| crystal | space group | case | method | remark | result |
|---|---|---|---|---|---|
| Y3TaN4 | Cmmm | - | DFT-r2SCAN | - | V/N 13.2 Å^3/atom |
| (211) beta-Mn-type Al₂CMo₃ surface | - | - | DFT (LDA) | - | vacuum work function 4.35 eV |
| HgGa4Sb4Te | R3m | - | HSE06 with spin-orbit coupling where it matters, at 300 K | - | HSE06 hole DOS mass 0.22 m0 |
| As₂GeNi₇ | I4/mmm, No. 139 | - | DFT-r2SCAN | - | magnetic moment per atom 0.00 μB per atom |
| AsGeKO₅ | Cmce, No. 64 | - | DFT-r2SCAN | - | V/N 12.2 Å^3/atom |
| tantalum niobium carbide Ta₂NbC₂ | C2/c, No. 15 | (111̄) face | DFT-r2SCAN | - | specific surface energy 2.60 J m-2 |
| δ-O₃SiSr | - | - | r2SCAN for the defects, against the other code's G0W0 band edges | - | p-type pinning level above the G0W0 valence band edge 1.54 eV; n-type Fermi-level limit below the G₀W₀ conduction band edge 0.93 eV |
| CuIn₃Sb₂Te₂ | P4̄m2, No. 115 | neutral vacant Te site (VTe), in the tellurium-rich limit | r2SCAN+rVV10 | - | E_form 2.46 eV |
| aluminum bismuth phosphide Al₂BiP | I4̄2d, No. 122 | - | an optimally tuned hybrid (PBE-based) | - | tuned percentage of short-range HF exchange 28.7 %; spread of the WF selected for tuning 4.26 Å² |
| lithium titanium vanadium oxide Li₄Ti₂V₃O₁₀ | P1̄, No. 2 | - | r2SCAN+U | - | shear modulus G 68 GPa; tensile modulus 170 GPa |
| AlSn15O32 | Fmmm | - | B3LYP | - | theoretical E_gap 1.09 eV |
| rubidium copper tantalum telluride Rb₂CuTaTe₄ | Fddd, No. 70 | - | DFT-HSE06 | - | theoretical E_gap 2.09 eV |
| MgHgSi2P4 | I-4 | interstitial C | r2SCAN, against HSE06's band edges | - | donor level below the CBM 1.31 eV; EA − EV 1.61 eV; deepest defect level measured from the nearest band edge 0.89 eV |
| BaZn12 | I4/mmm | - | DFT-r2SCAN | - | E_f -0.11 eV per atom |
| C₂SiY₄ | Cmcm, No. 63 | - | r2SCAN+rVV10 | the magnetic order is undecided | highest magnetic moment on any atom 0.06 Bohr magnetons; volume magnetization μ0M 0.03 T; unsigned degree of spin polarisation at EF 70 % |
| Sm-Zr-Pt compound SmZrPt₆ | Fm3̄m, No. 225 | (111) face | DFT-r2SCAN | - | specific surface energy 1.80 J m-2 |